Relaxed structures from a DFT study of O on C's site at the double Shockley stacking fault (6,2) on (0001) in SiC (P63mc)

They can include metastable forms and reference structures, such as a clean host or a free molecule. Learned potentials proposed many of the starting structures, and made any amorphous part.

A guest at one site (C143OSi144), relaxed in r2SCAN:
288
Lattice="9.233 -5.3307 0 0 10.6614 0 -1.5388 0.8884 30.2153" pbc="T T T"
Si 4.61 -2.653 0.004
Si 7.677 -2.655 0.012
Si 6.159 0.022 0.008
Si 7.706 2.667 0.018
Si 0.007 5.319 0.004
Si 3.099 5.324 0.008
Si 6.163 5.342 0.018
Si 9.225 5.326 0.009
Si 1.539 7.976 0.012
Si 4.669 2.699 0.118
C 7.707 -2.653 1.897
C 4.628 -2.649 1.89
C 0.011 0.007 1.897
C 3.085 0.038 1.862
C 6.164 0.013 1.895
C 1.575 2.654 1.863
C 7.72 2.675 1.906
C 0.019 5.333 1.89
C 3.093 5.333 1.895
C 6.176 5.349 1.906
C 1.556 8.001 1.897
C 4.686 2.706 1.993
Si 7.709 -4.428 2.532
Si 3.091 -1.759 2.512
Si 6.169 -1.762 2.528
Si 1.549 0.895 2.527
Si 4.635 0.919 2.532
Si 7.711 0.898 2.528
Si 0.022 3.557 2.513
Si 3.113 3.555 2.532
Si 1.558 6.224 2.528
Si 4.633 6.229 2.528
Si 0.02 8.891 2.532
Si 6.198 3.579 2.564
C 7.715 -4.428 4.425
C 3.096 -1.76 4.411
C 6.173 -1.766 4.421
C 1.558 0.9 4.417
C 4.634 0.897 4.426
C 7.712 0.899 4.423
C 0.024 3.562 4.411
C 3.093 3.565 4.426
C 1.557 6.23 4.421
C 4.634 6.23 4.423
C 0.022 8.896 4.425
C 6.195 3.577 4.453
Si 4.633 -2.653 5.043
Si 7.714 -2.653 5.044
Si 0.018 0.011 5.047
Si 3.097 0.012 5.047
Si 6.172 0.01 5.048
Si 1.559 2.676 5.047
Si 4.641 2.68 5.045
Si 0.018 5.34 5.043
Si 3.095 5.341 5.048
Si 1.559 8.008 5.044
Si 7.719 2.677 5.058
Si 6.178 5.347 5.058
C 4.631 -2.655 6.932
C 7.71 -2.654 6.933
C 0.016 0.009 6.935
C 3.092 0.009 6.934
C 6.171 0.009 6.935
C 1.553 2.673 6.934
C 4.633 2.675 6.935
C 7.714 2.672 6.943
C 0.016 5.338 6.932
C 3.093 5.34 6.936
C 6.171 5.345 6.943
C 1.556 8.005 6.933
Si 6.17 -3.541 7.568
Si 1.553 -0.88 7.566
Si 4.631 -0.879 7.566
Si 7.709 -0.879 7.566
Si 0.014 1.786 7.566
Si 3.093 1.786 7.566
Si 6.171 1.786 7.568
Si 1.554 4.45 7.566
Si 4.632 4.452 7.568
Si 7.709 4.451 7.568
Si 0.018 7.115 7.568
Si 3.093 7.117 7.566
C 6.167 -3.545 9.461
C 1.55 -0.882 9.46
C 4.627 -0.881 9.46
C 7.706 -0.881 9.46
C 0.011 1.784 9.46
C 3.089 1.784 9.46
C 6.167 1.784 9.461
C 1.55 4.449 9.46
C 4.628 4.449 9.461
C 7.706 4.449 9.462
C 0.013 7.113 9.461
C 3.089 7.115 9.46
Si 4.627 -2.658 10.085
Si 7.705 -2.658 10.085
Si 0.011 0.006 10.085
Si 3.088 0.007 10.084
Si 6.166 0.007 10.085
Si 1.549 2.672 10.084
Si 4.627 2.672 10.085
Si 7.705 2.671 10.085
Si 0.011 5.337 10.085
Si 3.088 5.337 10.085
Si 6.166 5.338 10.085
Si 1.55 8.002 10.085
C 4.623 -2.661 11.973
C 7.701 -2.661 11.974
C 0.007 0.004 11.973
C 3.085 0.004 11.973
C 6.162 0.004 11.973
C 1.546 2.67 11.973
C 4.623 2.67 11.973
C 7.701 2.67 11.973
C 0.007 5.335 11.973
C 3.084 5.335 11.973
C 6.162 5.335 11.973
C 1.546 8 11.974
Si 7.701 -4.438 12.6
Si 3.084 -1.773 12.6
Si 6.162 -1.773 12.6
Si 1.545 0.892 12.6
Si 4.623 0.892 12.6
Si 7.7 0.892 12.6
Si 0.006 3.558 12.6
Si 3.084 3.558 12.6
Si 6.162 3.558 12.599
Si 1.545 6.223 12.6
Si 4.623 6.223 12.6
Si 0.006 8.888 12.6
C 7.697 -4.44 14.489
C 3.08 -1.775 14.489
C 6.158 -1.775 14.489
C 1.542 0.89 14.489
C 4.619 0.89 14.489
C 7.697 0.89 14.489
C 0.003 3.556 14.489
C 3.08 3.556 14.489
C 6.158 3.556 14.488
C 1.541 6.221 14.489
C 4.619 6.221 14.489
C 0.003 8.886 14.489
Si 6.157 -3.552 15.115
Si 1.541 -0.887 15.115
Si 4.619 -0.887 15.115
Si 7.696 -0.887 15.115
Si 0.002 1.778 15.115
Si 3.08 1.778 15.115
Si 6.157 1.778 15.115
Si 1.541 4.444 15.115
Si 4.619 4.444 15.115
Si 7.696 4.444 15.115
Si 0.002 7.109 15.115
Si 3.08 7.109 15.115
C 4.615 -0.889 17.004
C 7.693 -0.889 17.004
C -0.001 1.776 17.004
C 3.076 1.776 17.004
C 6.154 1.776 17.003
C 1.538 4.442 17.004
C 4.615 4.442 17.004
C 7.693 4.442 17.004
C -0.002 7.107 17.004
C 3.076 7.107 17.004
C 6.154 7.107 17.004
C 1.537 9.772 17.004
Si 7.692 -2.666 17.63
Si 3.076 -0.001 17.63
Si 6.153 -0.001 17.63
Si 1.537 2.664 17.63
Si 4.614 2.664 17.63
Si 7.691 2.665 17.63
Si -0.002 5.33 17.63
Si 3.076 5.33 17.63
Si 6.153 5.33 17.63
Si 1.537 7.995 17.63
Si 4.614 7.994 17.63
Si -0.002 10.66 17.63
C 7.689 -2.668 19.519
C 3.073 -0.003 19.518
C 6.15 -0.003 19.519
C 1.534 2.662 19.519
C 4.611 2.662 19.519
C 7.687 2.663 19.518
C -0.005 5.328 19.518
C 3.072 5.327 19.519
C 6.15 5.327 19.519
C 1.533 7.993 19.519
C 4.611 7.991 19.519
C -0.005 10.658 19.519
Si 6.148 -1.781 20.144
Si 1.533 0.885 20.144
Si 4.611 0.885 20.145
Si 7.688 0.886 20.143
Si -0.006 3.551 20.144
Si 3.072 3.551 20.145
Si 6.148 3.551 20.147
Si 1.533 6.216 20.145
Si 4.61 6.214 20.147
Si 7.688 6.215 20.144
Si -0.007 8.881 20.144
Si 3.072 8.88 20.143
C 6.144 -1.783 22.031
C 1.53 0.882 22.032
C 4.608 0.884 22.033
C 7.684 0.885 22.031
C -0.01 3.549 22.032
C 3.068 3.548 22.034
C 6.144 3.55 22.037
C 1.53 6.214 22.033
C 4.607 6.211 22.037
C 7.684 6.213 22.032
C -0.011 8.878 22.031
C 3.069 8.878 22.031
Si 4.606 -0.893 22.663
Si 7.68 -0.892 22.658
Si -0.012 1.77 22.659
Si 3.069 1.772 22.664
Si 6.146 1.772 22.665
Si 1.53 4.437 22.664
Si 4.603 4.435 22.673
Si 7.683 4.436 22.666
Si -0.01 7.101 22.663
Si 3.069 7.102 22.665
Si 6.145 7.101 22.666
Si 1.528 9.763 22.658
C 7.673 -0.892 24.548
C 1.525 9.756 24.547
C 4.602 -0.893 24.557
C -0.014 1.769 24.551
C 3.065 1.769 24.56
C 6.144 1.772 24.559
C 1.526 4.435 24.56
C 4.596 4.43 24.575
C 7.68 4.435 24.56
C -0.011 7.098 24.557
C 3.068 7.1 24.558
C 6.142 7.099 24.56
Si 6.139 -1.784 25.181
Si 1.525 0.867 25.158
Si 4.607 0.884 25.184
Si 7.681 0.882 25.181
Si 3.053 3.54 25.201
Si 6.142 3.546 25.192
Si -0.025 3.552 25.159
Si 1.53 6.214 25.184
Si 4.603 6.211 25.192
Si 7.681 6.212 25.184
Si -0.014 8.873 25.181
Si 3.066 8.876 25.181
C 1.522 0.853 27.039
C -0.038 3.557 27.04
C 6.135 -1.783 27.067
C 4.608 0.887 27.071
C 7.682 0.88 27.068
C 3.028 3.525 27.125
C 6.137 3.547 27.078
C 1.533 6.213 27.071
C 4.601 6.207 27.078
C 7.682 6.212 27.073
C -0.015 8.87 27.067
C 3.064 8.878 27.068
Si 1.452 2.615 27.598
Si 7.665 -2.672 27.704
Si 3.073 -0.005 27.686
Si 6.145 -0.006 27.706
Si 4.603 2.658 27.733
Si 7.681 2.655 27.709
Si -0.006 5.329 27.686
Si 3.065 5.323 27.733
Si 6.142 5.323 27.711
Si 1.528 7.99 27.706
Si 4.602 7.99 27.709
Si -0.02 10.639 27.704
O 0.978 2.339 29.251
C 7.656 -2.659 29.602
C 4.609 -2.645 29.6
C 3.067 0.036 29.577
C 6.154 0.003 29.598
C 7.707 2.649 29.6
C 4.654 2.674 29.613
C 0.025 5.304 29.577
C 6.155 5.331 29.601
C 3.104 5.362 29.613
C 1.541 7.993 29.598
C -0.015 10.624 29.601
Si 1.518 0.865 30.199
Si -0.027 3.547 30.2

A guest at one site (C143OSi144), relaxed in r2SCAN:
288
Lattice="9.233 -5.3307 0 0 10.6614 0 -1.5388 0.8884 30.2153" pbc="T T T"
Si 3.067 -0.007 0.005
Si 6.142 -0.002 0.011
Si 9.221 -0.005 0.005
Si 4.607 2.664 0.029
Si 7.684 2.654 0.011
Si 3.071 5.323 0.029
Si 6.143 5.324 0.01
Si 1.531 7.986 0.011
Si 4.602 7.993 0.011
O 1.096 2.411 1.664
C 7.666 -2.666 1.888
C 4.618 -2.638 1.895
C 3.067 0.033 1.887
C 6.16 0.008 1.896
C 4.672 2.674 1.901
C 7.719 2.654 1.895
C 0.022 5.305 1.887
C 6.16 5.333 1.893
C 3.113 5.374 1.901
C 1.547 7.996 1.896
C -0.014 10.638 1.888
Si 3.077 -1.764 2.528
Si 6.147 -1.762 2.526
Si 1.513 0.844 2.514
Si 4.625 0.913 2.525
Si 7.705 0.882 2.528
Si -0.052 3.554 2.514
Si 6.179 3.557 2.534
Si 1.564 6.215 2.525
Si 4.63 6.238 2.534
Si 7.688 6.216 2.519
Si 0.009 8.871 2.526
Si 3.222 3.637 2.621
C 7.707 -4.434 4.414
C 3.094 -1.76 4.419
C 6.175 -1.763 4.42
C 1.552 0.921 4.387
C 4.635 0.907 4.42
C 7.717 0.895 4.419
C 0.035 3.549 4.387
C 6.187 3.562 4.426
C 1.564 6.226 4.42
C 4.64 6.242 4.426
C 0.022 8.895 4.42
C 3.142 3.591 4.494
Si 7.712 -2.661 5.039
Si 4.636 -2.648 5.05
Si 0.013 0.014 5.039
Si 3.097 0.019 5.035
Si 6.174 0.013 5.046
Si 1.583 2.691 5.037
Si 7.719 2.674 5.05
Si 0.026 5.338 5.035
Si 6.17 5.339 5.048
Si 1.559 8.006 5.046
Si 4.658 2.684 5.074
Si 3.114 5.358 5.074
C 4.633 -2.651 6.937
C 7.714 -2.656 6.926
C 0.017 0.013 6.927
C 3.09 0.015 6.925
C 6.173 0.011 6.933
C 1.556 2.675 6.931
C 7.714 2.673 6.937
C 0.019 5.334 6.925
C 6.172 5.341 6.935
C 1.557 8.006 6.933
C 4.643 2.67 6.954
C 3.095 5.352 6.954
Si 6.172 -3.543 7.564
Si 1.554 -0.877 7.561
Si 4.631 -0.875 7.563
Si 7.711 -0.881 7.561
Si 0.018 1.788 7.563
Si 3.095 1.788 7.567
Si 6.177 1.784 7.576
Si 1.557 4.452 7.567
Si 4.634 4.452 7.572
Si 7.711 4.452 7.564
Si 0.019 7.114 7.563
Si 3.094 7.123 7.576
C 6.168 -3.545 9.459
C 1.551 -0.88 9.456
C 4.629 -0.878 9.458
C 7.708 -0.881 9.456
C 0.012 1.784 9.458
C 3.09 1.785 9.461
C 6.172 1.783 9.466
C 1.552 4.449 9.461
C 7.708 4.45 9.459
C 4.631 4.451 9.464
C 0.015 7.113 9.458
C 3.091 7.12 9.466
Si 4.63 -2.655 10.086
Si 7.707 -2.658 10.084
Si 0.012 0.008 10.084
Si 3.089 0.008 10.085
Si 6.169 0.007 10.086
Si 1.551 2.673 10.085
Si 4.63 2.672 10.086
Si 7.709 2.672 10.086
Si 0.013 5.337 10.085
Si 3.09 5.339 10.086
Si 6.169 5.339 10.085
Si 1.551 8.005 10.086
C 4.627 -2.659 11.974
C 7.704 -2.66 11.972
C 0.009 0.006 11.972
C 3.086 0.005 11.973
C 6.165 0.005 11.973
C 1.548 2.671 11.973
C 4.626 2.671 11.974
C 7.705 2.671 11.974
C 0.009 5.336 11.973
C 3.087 5.337 11.974
C 6.165 5.337 11.973
C 1.547 8.002 11.973
Si 7.703 -4.437 12.6
Si 3.086 -1.772 12.6
Si 6.165 -1.772 12.601
Si 1.547 0.894 12.6
Si 4.625 0.893 12.6
Si 7.703 0.894 12.6
Si 0.008 3.559 12.6
Si 3.086 3.559 12.6
Si 6.164 3.559 12.6
Si 1.547 6.225 12.6
Si 4.625 6.225 12.6
Si 0.009 8.89 12.601
C 7.699 -4.439 14.489
C 3.083 -1.774 14.489
C 6.161 -1.774 14.489
C 1.544 0.892 14.489
C 4.622 0.891 14.489
C 7.699 0.892 14.489
C 0.005 3.557 14.489
C 3.083 3.557 14.489
C 6.16 3.557 14.489
C 1.544 6.222 14.489
C 4.622 6.222 14.489
C 0.005 8.888 14.489
Si 6.16 -3.551 15.115
Si 1.543 -0.886 15.115
Si 4.621 -0.886 15.115
Si 7.699 -0.886 15.115
Si 0.005 1.78 15.115
Si 3.082 1.78 15.115
Si 6.16 1.78 15.115
Si 1.543 4.445 15.115
Si 4.621 4.445 15.115
Si 7.699 4.445 15.115
Si 0.004 7.111 15.115
Si 3.082 7.11 15.115
C 6.156 -3.553 17.004
C 1.54 -0.888 17.004
C 4.617 -0.888 17.004
C 7.695 -0.888 17.004
C 0.001 1.778 17.004
C 3.078 1.778 17.004
C 6.156 1.778 17.004
C 1.54 4.443 17.004
C 4.617 4.443 17.004
C 7.695 4.443 17.004
C 0.001 7.108 17.004
C 3.079 7.108 17.004
Si 4.617 -2.665 17.63
Si 7.694 -2.665 17.631
Si 0 0 17.631
Si 3.078 0 17.631
Si 6.155 0 17.63
Si 1.539 2.666 17.63
Si 4.617 2.666 17.63
Si 7.694 2.666 17.63
Si 0 5.331 17.631
Si 3.078 5.331 17.63
Si 6.155 5.331 17.631
Si 1.539 7.996 17.63
C 7.691 -2.667 19.519
C 3.074 -0.002 19.52
C 6.152 -0.001 19.52
C 1.536 2.664 19.519
C 4.613 2.664 19.519
C 7.691 2.664 19.519
C -0.003 5.329 19.519
C 3.074 5.329 19.52
C 6.152 5.329 19.52
C 1.535 7.994 19.519
C 4.613 7.994 19.52
C -0.003 10.66 19.52
Si 6.151 -1.779 20.145
Si 1.535 0.886 20.145
Si 4.612 0.887 20.145
Si 7.69 0.887 20.145
Si -0.004 3.552 20.145
Si 3.074 3.552 20.146
Si 6.151 3.552 20.145
Si 1.535 6.217 20.146
Si 4.612 6.217 20.146
Si 7.69 6.217 20.145
Si -0.004 8.882 20.145
Si 3.073 8.882 20.145
C 6.148 -1.781 22.033
C 1.532 0.885 22.034
C 4.609 0.885 22.034
C 7.687 0.885 22.034
C -0.007 3.55 22.034
C 3.07 3.55 22.034
C 6.147 3.549 22.034
C 1.531 6.215 22.034
C 4.608 6.215 22.034
C 7.687 6.215 22.033
C -0.007 8.88 22.034
C 3.069 8.88 22.034
Si 4.607 -0.892 22.663
Si 7.686 -0.893 22.664
Si -0.008 1.772 22.664
Si 3.069 1.773 22.666
Si 6.148 1.772 22.665
Si 1.531 4.438 22.666
Si 4.608 4.437 22.666
Si 7.686 4.436 22.663
Si -0.008 7.103 22.666
Si 3.069 7.103 22.666
Si 6.146 7.103 22.663
Si 1.53 9.769 22.665
C 4.602 -0.894 24.555
C 7.682 -0.895 24.558
C -0.012 1.77 24.558
C 3.066 1.771 24.561
C 6.145 1.769 24.56
C 1.527 4.436 24.561
C 4.604 4.434 24.561
C 7.682 4.432 24.555
C -0.011 7.1 24.561
C 3.065 7.101 24.561
C 6.143 7.1 24.556
C 1.526 9.768 24.56
Si 6.139 -1.782 25.176
Si 1.526 0.884 25.185
Si 4.604 0.882 25.183
Si 7.684 0.88 25.185
Si -0.012 3.547 25.18
Si 3.064 3.547 25.188
Si 6.144 3.545 25.183
Si 1.526 6.211 25.188
Si 4.603 6.212 25.184
Si 7.681 6.208 25.176
Si -0.012 8.878 25.183
Si 3.064 8.879 25.183
C 6.132 -1.783 27.059
C 1.523 0.884 27.076
C 4.602 0.881 27.071
C 7.682 0.878 27.076
C -0.02 3.542 27.07
C 3.06 3.545 27.079
C 6.141 3.542 27.07
C 1.522 6.208 27.079
C 4.6 6.21 27.071
C 7.677 6.202 27.059
C -0.014 8.876 27.071
C 3.06 8.878 27.07
Si 7.662 -2.684 27.675
Si 3.064 -0.007 27.704
Si 6.139 -0.009 27.702
Si 1.519 2.66 27.709
Si 4.602 2.657 27.708
Si 7.681 2.657 27.704
Si -0.015 5.317 27.709
Si 3.063 5.322 27.712
Si 6.138 5.318 27.7
Si 1.524 7.988 27.708
Si 4.597 7.988 27.7
Si -0.016 10.652 27.702
C 7.647 -2.692 29.552
C 3.064 -0.002 29.597
C 6.141 -0.008 29.596
C 1.506 2.667 29.625
C 4.601 2.659 29.599
C 7.685 2.655 29.597
C -0.016 5.302 29.625
C 3.063 5.323 29.604
C 6.137 5.315 29.592
C 1.525 7.986 29.599
C 4.593 7.988 29.592
C -0.014 10.654 29.596
Si -0.067 3.515 30.14
Si 6.126 -1.788 30.212
Si 7.669 6.2 30.212

A guest at one site (C143OSi144), relaxed in r2SCAN:
288
Lattice="9.233 -5.3307 0 0 10.6614 0 -1.5388 0.8884 30.2153" pbc="T T T"
Si 4.617 -2.666 0.005
Si 7.694 -2.666 0.005
Si 0 -0.001 0.005
Si 3.078 -0.001 0.005
Si 6.156 -0.001 0.005
Si 1.539 2.665 0.005
Si 4.617 2.665 0.005
Si 7.695 2.665 0.005
Si 0 5.33 0.005
Si 3.078 5.33 0.005
Si 6.156 5.33 0.005
Si 1.539 7.995 0.005
C 4.617 -2.666 1.891
C 7.694 -2.666 1.891
C 0 -0.001 1.891
C 3.078 -0.001 1.891
C 6.156 -0.001 1.891
C 1.539 2.665 1.891
C 4.617 2.665 1.891
C 7.695 2.665 1.891
C 0 5.33 1.891
C 3.078 5.33 1.891
C 6.156 5.33 1.891
C 1.539 7.995 1.891
Si 7.694 -4.443 2.523
Si 3.078 -1.778 2.523
Si 6.156 -1.777 2.523
Si 1.539 0.888 2.523
Si 4.617 0.888 2.523
Si 7.694 0.888 2.523
Si 0 3.553 2.523
Si 3.078 3.553 2.523
Si 6.156 3.553 2.523
Si 1.539 6.219 2.523
Si 4.617 6.219 2.523
Si 0 8.884 2.523
C 7.694 -4.443 4.416
C 3.078 -1.778 4.415
C 6.156 -1.777 4.416
C 1.539 0.888 4.416
C 4.617 0.888 4.415
C 7.694 0.888 4.415
C 0 3.553 4.416
C 3.078 3.553 4.416
C 6.156 3.553 4.415
C 1.539 6.219 4.415
C 4.617 6.218 4.415
C 0 8.884 4.416
Si 4.617 -2.666 5.04
Si 7.694 -2.666 5.041
Si 0 -0.001 5.041
Si 3.078 -0.001 5.04
Si 6.156 0 5.04
Si 1.539 2.665 5.041
Si 4.617 2.665 5.04
Si 7.694 2.665 5.04
Si 0 5.33 5.04
Si 3.078 5.33 5.04
Si 6.155 5.33 5.04
Si 1.539 7.995 5.04
C 7.694 -2.666 6.927
C 0 -0.001 6.927
C 3.079 -0.001 6.926
C 6.156 0 6.927
C 1.539 2.665 6.927
C 4.617 2.664 6.927
C 7.694 2.665 6.927
C 0 5.331 6.926
C 3.078 5.33 6.927
C 6.155 5.33 6.926
C 1.539 7.995 6.927
C 4.616 7.995 6.927
Si 1.54 -0.889 7.558
Si 4.618 -0.89 7.558
Si 7.694 -0.888 7.558
Si 0 1.776 7.559
Si 3.079 1.776 7.558
Si 6.156 1.776 7.56
Si 1.539 4.442 7.558
Si 4.616 4.441 7.558
Si 7.694 4.441 7.558
Si 0 7.108 7.558
Si 3.078 7.107 7.56
Si 6.155 7.106 7.558
C 1.541 -0.89 9.45
C 4.619 -0.89 9.45
C 7.695 -0.887 9.45
C 0 1.776 9.452
C 3.079 1.775 9.45
C 6.156 1.776 9.454
C 1.539 4.443 9.45
C 4.614 4.44 9.45
C 7.693 4.441 9.45
C 0 7.109 9.45
C 3.078 7.107 9.454
C 6.154 7.106 9.45
Si 4.618 -2.666 10.079
Si 7.691 -2.664 10.072
Si 3.081 -0.003 10.074
Si 6.156 -0.001 10.079
Si 1.542 2.666 10.072
Si 4.616 2.665 10.079
Si 7.695 2.665 10.079
Si 0 5.334 10.074
Si 3.077 5.329 10.079
Si 6.152 5.328 10.073
Si 1.539 7.996 10.079
Si 0 10.657 10.072
C 4.617 -2.666 11.968
C 7.689 -2.663 11.958
C 3.082 -0.004 11.96
C 6.155 -0.001 11.968
C 1.545 2.668 11.958
C 4.617 2.665 11.968
C 7.694 2.665 11.968
C 0 5.335 11.96
C 3.078 5.33 11.968
C 6.151 5.327 11.959
C 1.539 7.995 11.968
C 0 10.654 11.958
Si 7.695 -4.443 12.571
Si 6.154 -1.776 12.592
Si 1.538 0.888 12.572
Si 4.618 0.889 12.594
Si 7.692 0.888 12.594
Si 0 3.552 12.572
Si 3.08 3.554 12.592
Si 6.156 3.552 12.594
Si 1.541 6.219 12.594
Si 4.616 6.22 12.594
Si 0 8.882 12.592
Si 3.077 8.882 12.594
C 6.158 -1.779 14.487
C 1.561 0.875 14.468
C 4.617 0.889 14.486
C 7.693 0.888 14.486
C 0 3.579 14.468
C 3.075 3.552 14.487
C 6.156 3.553 14.486
C 1.54 6.218 14.486
C 4.617 6.219 14.486
C 7.67 6.204 14.467
C 0 8.887 14.487
C 3.077 8.883 14.486
Si -0.002 1.775 14.788
Si 1.544 -0.89 15.111
Si 4.611 -0.886 15.112
Si 7.696 -0.884 15.111
Si 3.081 1.773 15.111
Si 6.156 1.776 15.108
Si 1.537 4.446 15.111
Si 4.621 4.444 15.111
Si 7.69 4.441 15.11
Si 0 7.101 15.112
Si 3.078 7.107 15.108
Si 6.153 7.104 15.11
C 6.181 -3.558 17.001
C 1.531 -0.867 17.002
C 4.617 -0.889 17.001
C 7.709 -0.907 17.002
C 3.052 1.774 17.002
C 6.155 1.776 17.003
C 1.524 4.42 17.002
C 4.617 4.442 17.001
C 7.704 4.466 17.001
C 0 7.107 17.001
C 3.078 7.107 17.003
O 0.004 1.778 17.245
Si 4.625 -2.662 17.634
Si 3.081 -0.002 17.626
Si 6.156 -0.01 17.635
Si 4.609 2.669 17.635
Si 7.702 2.67 17.634
Si 0.001 5.333 17.626
Si 3.077 5.321 17.635
Si 6.153 5.329 17.627
Si 1.531 8 17.635
Si 7.631 -2.627 17.687
Si 1.599 2.7 17.688
Si 0.002 10.586 17.687
C 7.697 -2.667 19.535
C 0 0.003 19.535
C 3.077 0 19.518
C 6.157 0 19.52
C 1.537 2.663 19.536
C 4.616 2.664 19.52
C 7.694 2.666 19.52
C 0 5.329 19.518
C 3.076 5.33 19.52
C 6.157 5.331 19.519
C 1.54 7.997 19.52
C 4.618 7.994 19.52
Si 6.15 -1.774 20.148
Si 4.619 0.888 20.148
Si 7.693 0.889 20.148
Si 3.084 3.557 20.15
Si 6.155 3.551 20.148
Si 1.541 6.22 20.148
Si 4.615 6.219 20.148
Si 0 8.877 20.148
Si 3.078 8.882 20.148
Si 1.541 0.887 20.162
Si 0.001 3.555 20.162
Si 7.693 6.218 20.162
C 3.078 -1.777 22.034
C 6.155 -1.777 22.036
C 1.541 0.887 22.041
C 4.617 0.888 22.034
C 7.695 0.888 22.034
C 0.001 3.555 22.041
C 3.079 3.554 22.037
C 6.156 3.554 22.034
C 1.539 6.219 22.034
C 4.617 6.218 22.034
C 7.693 6.218 22.041
C 0.001 8.883 22.036
Si 4.616 -0.888 22.668
Si 7.694 -0.887 22.669
Si 0.001 1.776 22.667
Si 3.08 1.776 22.669
Si 6.156 1.776 22.665
Si 1.54 4.444 22.669
Si 4.619 4.443 22.668
Si 7.694 4.44 22.669
Si 0.001 7.105 22.668
Si 3.078 7.107 22.665
Si 6.154 7.107 22.669
Si 1.541 9.771 22.669
C 6.155 -3.554 24.561
C 1.539 -0.89 24.561
C 4.617 -0.889 24.56
C 7.694 -0.889 24.561
C 0.001 1.776 24.56
C 3.079 1.777 24.561
C 6.156 1.776 24.559
C 1.54 4.442 24.561
C 4.618 4.442 24.56
C 7.695 4.441 24.561
C 0.001 7.106 24.56
C 3.078 7.107 24.559
Si 7.695 -4.443 25.185
Si 3.078 -1.778 25.185
Si 6.155 -1.777 25.186
Si 1.539 0.888 25.185
Si 4.617 0.888 25.185
Si 7.694 0.888 25.185
Si 0 3.553 25.185
Si 3.079 3.554 25.186
Si 6.156 3.553 25.185
Si 1.54 6.219 25.185
Si 4.617 6.219 25.185
Si 0.001 8.883 25.186
C 7.695 -4.443 27.071
C 3.078 -1.778 27.071
C 6.156 -1.777 27.072
C 1.539 0.888 27.071
C 4.617 0.888 27.071
C 7.694 0.888 27.071
C 0 3.553 27.071
C 3.078 3.553 27.072
C 6.156 3.553 27.071
C 1.539 6.219 27.071
C 4.617 6.219 27.071
C 0 8.884 27.072
Si 4.617 -2.666 27.703
Si 7.695 -2.666 27.703
Si 0 -0.001 27.703
Si 3.078 -0.001 27.703
Si 6.156 0 27.703
Si 1.539 2.665 27.703
Si 4.617 2.665 27.703
Si 7.695 2.665 27.703
Si 0 5.33 27.703
Si 3.078 5.33 27.703
Si 6.156 5.33 27.703
Si 1.539 7.995 27.703
C 4.617 -2.666 29.596
C 7.695 -2.666 29.596
C 0 -0.001 29.596
C 3.078 -0.001 29.595
C 6.156 -0.001 29.596
C 1.539 2.665 29.596
C 4.617 2.665 29.596
C 7.694 2.665 29.596
C 0 5.33 29.595
C 3.078 5.33 29.596
C 6.156 5.33 29.595
C 1.539 7.995 29.596
